{"compound": "Sn2GePb", "space_group": "Pmm2", "method": "TPSS", "density of states within about 0.2 eV of the Fermi level [states/eV per atom]": 0.137}
{"compound": "Si2TiW", "space_group": "Pmc21", "system": "[010] axis strained by +1.5%, remaining dimensions unchanged", "method": "GGA-PBEsol", "density of states within about 0.2 eV of the Fermi level [states/eV per atom]": 0.708, "energy relative to the unstrained cell [meV/atom]": 4.085, "uniaxial stress, positive in tension [GPa]": 6.261}
{"compound": "CaGeHNi", "space_group": "P4/nmm", "method": "r²SCAN", "density of states within about 0.2 eV of the Fermi level [states/eV per atom]": 0.335}
{"compound": "B2 CoFe", "system": "uniaxial strain ε = -3% along [110]", "experiment": "unstrained CoFe (Pm-3m): ordered moment 2.9 μB (for Fe)", "method": "GGA-PBE", "density of states within about 0.2 eV of the Fermi level [states/eV per atom]": 0.726, "mean Fermi velocity [10⁵ m/s]": 3.428, "spin polarisation near the Fermi level [%]": -62.65, "largest spin moment on one atom [μB]": 2.746, "energy relative to the unstrained cell [meV/atom]": 7.724, "uniaxial stress, positive in tension [GPa]": -6.802}
{"compound": "S2SeSn2Te", "space_group": "P3m1", "method": "LDA", "density of states within about 0.2 eV of the Fermi level [states/eV per atom]": 0.487}
{"compound": "Mo3Ta", "space_group": "Pm-3n", "method": "GGA-PBE", "density of states within about 0.2 eV of the Fermi level [states/eV per atom]": 0.763}
{"compound": "AsMo", "space_group": "I41md", "system": "constrained to the TaAs lattice", "method": "rev-vdW-DF2", "density of states within about 0.2 eV of the Fermi level [states/eV per atom]": 0.796, "mean Fermi velocity [10⁵ m/s]": 3.169}
{"compound": "HfPdRuSi2", "space_group": "I-4m2", "system": "constrained to the HfRuNiSi2 lattice", "method": "GGA-PBEsol", "density of states within about 0.2 eV of the Fermi level [states/eV per atom]": 0.354, "Drude plasma energy (mean over directions) [eV]": 5.353, "Drude plasma energy (in the basal plane) [eV]": 4.588, "Drude plasma energy (along c) [eV]": 6.624, "resistivity times mean free path, ρλ (mean over directions) [10⁻¹⁶ Ω m²]": 11.59, "resistivity times mean free path, ρλ (in the basal plane) [10⁻¹⁶ Ω m²]": 14.90}
{"compound": "HfO6RuSr2", "space_group": "I4/m", "system": "-2% biaxial strain parallel to (100)", "method": "RPBE", "density of states within about 0.2 eV of the Fermi level [states/eV per atom]": 0.277, "spin polarisation near the Fermi level [%]": -98.52, "largest spin moment on one atom [μB]": 1.364, "energy relative to the unstrained cell [meV/atom]": 10.32, "mean in-plane stress, positive in tension [GPa]": -6.342}
{"compound": "B1 NSc", "method": "rev-vdW-DF2", "density of states within about 0.2 eV of the Fermi level [states/eV per atom]": 0.024}
{"compound": "B2 NiMn", "space_group": "Pm-3m", "method": "LDA", "density of states within about 0.2 eV of the Fermi level [states/eV per atom]": 1.084, "spin polarisation near the Fermi level [%]": -32.79, "largest spin moment on one atom [μB]": 3.208}
{"compound": "AlP2Sc", "space_group": "P4/mmm", "method": "r²SCAN", "density of states within about 0.2 eV of the Fermi level [states/eV per atom]": 0.142}
{"compound": "rock salt CGe", "method": "GFN1-xTB (tight binding)", "density of states within about 0.2 eV of the Fermi level [states/eV per atom]": 0.476, "mean Fermi velocity [10⁵ m/s]": 5.471, "energy relative to the P3m1 structure [meV/atom]": 959.4}
{"compound": "CGePbSn", "space_group": "P3m1", "method": "AM05", "density of states within about 0.2 eV of the Fermi level [states/eV per atom]": 0.498, "mean Fermi velocity [10⁵ m/s]": 6.776}
{"compound": "CN4Ta4V", "space_group": "Cm", "system": "[001] axis strained by +3%, remaining dimensions unchanged", "method": "GGA-PBE", "density of states within about 0.2 eV of the Fermi level [states/eV per atom]": 0.406, "energy relative to the unstrained cell [meV/atom]": 15.01, "uniaxial stress, positive in tension [GPa]": 15.14}
{"compound": "MoNiSi", "space_group": "F-43m", "method": "GGA-PBEsol", "density of states within about 0.2 eV of the Fermi level [states/eV per atom]": 1.078, "mean Fermi velocity [10⁵ m/s]": 2.106, "spin polarisation near the Fermi level [%]": 19.09, "largest spin moment on one atom [μB]": 0.727}
{"compound": "L1₂-ordered AgPt3", "method": "GGA-PBEsol", "density of states within about 0.2 eV of the Fermi level [states/eV per atom]": 0.886, "shear modulus (Hill average) [GPa]": 71.39, "Young's modulus (Hill average) [GPa]": 194.7, "elastic constant C11 [GPa]": 299.2, "elastic constant C12 [GPa]": 206.9, "elastic constant C44 [GPa]": 95.69}
{"compound": "CuBi", "space_group": "P63/mmc", "system": "+3.6% uniaxial strain along [1-100]", "method": "r²SCAN", "density of states within about 0.2 eV of the Fermi level [states/eV per atom]": 0.401, "mean Fermi velocity [10⁵ m/s]": 8.641, "energy relative to the unstrained cell [meV/atom]": 5.880, "uniaxial stress, positive in tension [GPa]": 2.595}
{"compound": "cubic NZr", "system": "uniaxial strain ε = +0.75% along [001]", "method": "GGA-PBEsol", "density of states within about 0.2 eV of the Fermi level [states/eV per atom]": 0.329, "mean Fermi velocity [10⁵ m/s]": 10.27, "energy relative to the unstrained cell [meV/atom]": 0.992, "uniaxial stress, positive in tension [GPa]": 3.847}
{"compound": "Tc", "space_group": "Fm-3m", "experiment": "Tc (hcp, P63/mmc): shear modulus 123 GPa (polycrystal, 298 K), Young's modulus 322 GPa", "method": "PW91", "density of states within about 0.2 eV of the Fermi level [states/eV per atom]": 1.132, "mean Fermi velocity [10⁵ m/s]": 6.713, "shear modulus (Hill average) [GPa]": 138.6, "Young's modulus (Hill average) [GPa]": 359.4, "elastic constant C11 [GPa]": 429.1, "elastic constant C12 [GPa]": 226.7}
{"compound": "HfZrTiN3", "space_group": "P3m1", "system": "-3% biaxial strain in the (0001) plane", "method": "MS2", "remark": "doubtful: the k-mesh, or the interpolation on it, may be too coarse", "density of states within about 0.2 eV of the Fermi level [states/eV per atom]": 0.323}
{"compound": "HfZrN2", "space_group": "P4/mmm", "method": "optB88-vdW", "density of states within about 0.2 eV of the Fermi level [states/eV per atom]": 0.317, "mean Fermi velocity [10⁵ m/s]": 9.981}
{"compound": "rock-salt YAs", "space_group": "Fm-3m", "method": "WC", "density of states within about 0.2 eV of the Fermi level [states/eV per atom]": 0.115}
{"compound": "C4MoTi2Zr", "space_group": "C2/m", "method": "GGA-PBEsol", "density of states within about 0.2 eV of the Fermi level [states/eV per atom]": 0.346}
{"compound": "AgAl2Co", "space_group": "P4/mmm", "method": "GGA-PBE", "density of states within about 0.2 eV of the Fermi level [states/eV per atom]": 0.309, "mean Fermi velocity [10⁵ m/s]": 7.039, "spin polarisation near the Fermi level [%]": 15.60, "largest spin moment on one atom [μB]": 0.565}
{"compound": "SnSi3CGe3", "space_group": "Amm2", "system": "-1% uniaxial strain along [010]", "method": "GGA-PBEsol", "density of states within about 0.2 eV of the Fermi level [states/eV per atom]": 0.242}
{"compound": "hexagonal Sb2Te", "space_group": "P-3m1", "method": "PBE+D3(BJ)", "remark": "doubtful", "density of states within about 0.2 eV of the Fermi level [states/eV per atom]": 0.085}
{"compound": "Hg2SeTe", "space_group": "P4/mmm", "method": "GGA-PBE", "density of states within about 0.2 eV of the Fermi level [states/eV per atom]": 0.581, "mean Fermi velocity [10⁵ m/s]": 6.316}
{"compound": "TaNbSi2", "space_group": "R-3m", "method": "GGA-PBEsol", "density of states within about 0.2 eV of the Fermi level [states/eV per atom]": 0.637, "mean Fermi velocity [10⁵ m/s]": 4.915}
{"compound": "Cl3Na2", "space_group": "R-3c", "method": "GGA-PBEsol", "density of states within about 0.2 eV of the Fermi level [states/eV per atom]": 0.762}
{"compound": "FeNi3Si2", "space_group": "P-3m1", "system": "at 6 GPa", "method": "GGA-PBE", "density of states within about 0.2 eV of the Fermi level [states/eV per atom]": 0.558, "spin polarisation near the Fermi level [%]": -9.81, "largest spin moment on one atom [μB]": 0.847}
{"compound": "NiRu", "space_group": "P4/mmm", "method": "r2SCAN+rVV10", "density of states within about 0.2 eV of the Fermi level [states/eV per atom]": 1.203, "mean Fermi velocity [10⁵ m/s]": 4.127}